## an O vacancy with added SH near the interface of amorphous HfO2 on amorphous In2O3, 0.6 Å into the amorphous In2O3 from interface 1
r2SCAN results
remark: one site in one model; the glass itself may hold the carrier; the passivant doesn't stay bonded at the defect; includes a wider rearrangement of the stack; the same calculation in HSE06 missed its lab check
transition level above valence band of amorphous In2O3 (+3/+1): 1.12 eV